DFT results

## Ba2ScAsS2O4 in I4/mmm, No. 139
DFT-PBEsol results
theoretical bandgap energy: 0.89 eV

## Na2SrS2 in P-3m1, on the lattice of Na2BaS2
DFT (r2SCAN) results
theoretical bandgap energy: 3.18 eV

## AgCu6Ge in P-6m2, No. 187
DFT (r2SCAN) results
theoretical bandgap energy: 0.00 eV

## Zn4OTe3 in P-43m, No. 215, +3% biaxial strain parallel to (001)
vdW-DF3-opt2 results
theoretical bandgap energy: 0.00 eV

## TaSe2H in R3m, No. 160
GW (G0W0 from HSE06) results
theoretical bandgap energy: 2.69 eV

## ZnMoO4 in P2/c, +1.5% uniaxial strain along [001]
TASK results
theoretical bandgap energy: 3.04 eV
measured: unstrained ZnMoO4 (wolframite, P2/c): band gap 3.22 eV

## B5N2P2As in I-4m2, No. 119, under 7.5 GPa
hybrid DFT (HSE06) results
theoretical bandgap energy: 1.02 eV

## Li7O2Cl3 in I4/mmm, No. 139
hybrid DFT (HSE06) results
theoretical bandgap energy: 6.61 eV

## NaLaHfO4 in P4/nmm, No. 129
DD-PBE0 results
theoretical bandgap energy: 5.81 eV

## La2Zn3Al in Cm, No. 8, with the lattice vectors of Y2Zn3Al
HISS results
theoretical bandgap energy: 0.00 eV

## Al6P5As in P-4m2, No. 115, -1.6% uniaxial strain parallel to [001]
DFT (r2SCAN) results
theoretical bandgap energy: 1.73 eV

## Cu2Ga2Ge in P-3m1, No. 164, with the lattice vectors of Rh2Ga2Ge
DFT (r2SCAN) results
theoretical bandgap energy: 0.00 eV